Calculated properties

Compound & Symmetry & System & Functional & Remark & Result \\
\hline
Al$_4$CoTi(010) & Amm2 & thickness t = 5.9 Å & HSE06 & - & computed band gap E$_g$ 0.00 eV \\
Rb2TcBr2I4 & C2/m & (110) surface, 12.3 Å film & rVV10 & - & near-Fermi-level density of states (DOS, window half-width ≈ 0.2 eV) 1.406 states/eV per atom \\
CmCl$_3$(0001) & P6$_3$/m & thickness t = 8.2 Å & PBEsol & - & EA 4.44 eV \\
Mo2ReSe6 & Cm & sheet, 2 layers & rVV10 & - & cleavage energy 0.52 J/m² \\
Mn2ZnC & R-3m & N substituting for C, 1 in 7 & PBEsol & - & near-Fermi-level density of states (DOS, window half-width ≈ 0.4 eV) 0.657 states/eV per atom; near-E$_F$ spin polarization -0.57 %; largest local magnetic moment (spin contribution) 1.894 Bohr magnetons \\
Fe$_2$Hf$_3$Si$_4$ & C2/m & neutral point defect $\mathrm{Fe_{Si}}$ (next to 1 Fe and 2 Si), 36 atoms/cell & MVS & - & near-E$_F$ spin polarization -20.76 %; largest local magnetic moment (spin contribution) 2.160 Bohr magnetons \\
HfTe$_{10}$Ti$_4$ & P-3m1 & point defect $\mathrm{Se_{Te}}$ (site 5 of 5), 1-in-30 replacement & optB88-vdW & - & near-Fermi-level density of states (DOS, window half-width ≈ 0.4 eV) 0.505 states/eV per atom \\
Si$_2$TiWZr & Cmmm & - & HSE06 & - & enthalpy of formation -0.76 eV/atom \\
AlNbO$_6$Sr$_2$ & I4/m & neutral point defect $\mathrm{v_{Sr}}$, 40 atoms/cell & PBEsol & - & average outward breathing displacement of the defect's nearest neighbours 0.065 Å; maximum host-atom displacement 0.163 Å \\
Al$_6$Cd$_4$O$_{12}$Te & I-43m & point defect $\mathrm{Hg_{Al}}$, 1-in-12 replacement & HSE06 & doubtful: it includes the strain energy of another functional's geometry & substitution energy E$_{sub}$ 10.05 eV \\
CuNi & - & (001) surface slab, approximately 8 Å in thickness, {10-11}-oriented in the parent hexagonal frame, silver in place of the outermost copper & vdW-DF-cx & - & total magnetic moment per atom 0.16 μB/atom \\
ullmannite-type IrSbSe & P213 & (001) surface, 12.4 Å film & GW (G0W0@r²SCAN) & - & computed band gap E$_g$ 0.98 eV \\